Calculated properties

r2SCAN + Landauer transport predicts that C at the bcc Mo Σ5(001) twist boundary (interstitial, 1.01 solute atoms per nm²) (remark: this method missed its lab check on pure metals' clean boundaries; may not be converged) has an impurity-induced excess boundary resistance (resistance × area) of 0.030 fΩ m², an AR of 1.15 fΩ m², a mean electron reflection probability of 58.7 % and a ballistic Landauer conductance per unit area of 0.5113 ×10¹⁵ S/m². r2SCAN + Landauer transport predicts that B solute at the (11-22)[1-100] STGB in hcp Ru (interstitial, 1.06 solute atoms per nm²) (remark: this method missed its lab check on pure metals' clean boundaries; may not be converged) has an impurity-induced excess boundary resistance (resistance × area) of 0.001 fΩ m², an AR of 0.393 fΩ m², a mean electron reflection probability of 39.8 % and a ballistic Landauer conductance per unit area of 1.012 ×10¹⁵ S/m². PBEsol + Landauer transport gives Mg solute at the Σ9 (221)[1-10] STGB in fcc Cu (substituting for Cu, 2.61 solute atoms per nm²) (remark: the same calculation in r2SCAN missed its lab check on pure metals' clean boundaries; may not be converged) an impurity-induced excess boundary resistance (resistance × area) of -0.015 fΩ m², an AR of 0.231 fΩ m², a mean electron reflection probability of 20.9 % and a ballistic Landauer conductance per unit area of 0.9027 ×10¹⁵ S/m². PBEsol + Landauer transport gives Co solutes at the symmetric Σ11 (113)[1-10] tilt boundary in fcc Rh (substituting for Rh, 2.78 solute atoms per nm²) (remark: the same calculation in r2SCAN missed its lab check on pure metals' clean boundaries; what a magnetic solute adds depends strongly on the functional; may not be converged) an impurity-induced excess boundary resistance (resistance × area) of 0.050 fΩ m², an AR of 0.252 fΩ m², a mean electron reflection probability of 37.1 % and a ballistic Landauer conductance per unit area of 1.475 ×10¹⁵ S/m².